Simulation summary

With DFT (r2SCAN), we obtain for Ca5AuSi2 [I4/mcm] an electrons per atom (filled shells, Au 5d) of 9.9, a band centre from the Fermi level (filled shells, Au 5d) of -4.51 eV, an electrons per atom (filled shells, Si 3p) of 4.0 and a band centre from the Fermi level (filled shells, Si 3p) of -1.87 eV.
With r2SCAN+rVV10, we obtain for NH4CaBr3 [P21] an electrons per atom (filled shells, N 2p) of 4.2, a band centre from the valence band top (filled shells, N 2p) of -7.83 eV, an electrons per atom (filled shells, H 1s) of 0.5, a band centre from the valence band top (filled shells, H 1s) of -7.83 eV, an electrons per atom (filled shells, Br 4p) of 5.7 and a band centre from the valence band top (filled shells, Br 4p) of -1.05 eV.